Simulation summary

Crystal	Space group	Case	Functional	Remark	Result
Cd$_3$Hg$_2$Te$_5$	R3m	under 0.5 GPa pressure	PBE	-	volume 36.0 Å³ per atom
ZrHf$_3$O$_8$	P2/m	-	LDA	-	theoretical band-gap energy 3.74 eV
SiNiGe	P6$_3$/mmc	-	PBE	doubtful: it includes the strain energy of another functional's geometry	formation energy from the elements 0.27 eV/atom
Ir2PtRuSi4	#6	-	SevenNet-l3i5 (machine-learned potential)	-	G$_{Hill}$ 57.67 GPa; Young's modulus (Voigt–Reuss–Hill average) 157.6 GPa